Task: estimate the r2SCAN+rVV10 result for Rh(111) on LaPO4(010) (monazite structure) (remark: this method failed a lab check: a work of adhesion's change between two substrates).
Answer: ideal work of separation (W_sep) 0.71 J/m2, metal–substrate work of adhesion Wa (not exceeding 2σ_metal) 0.71 J/m2 and contact angle 137 °